Task: estimate the r²SCAN result for indium(III) arsenide (InAs) in F-43m (under (001)[100] shear, all other stress components relaxed).
Answer: shortest In–As bond length at peak stress among bonds present in the unstrained crystal 2.63 Å and max. In-As interatomic distance at max. stress (zero-strain neighbor list) 2.78 Å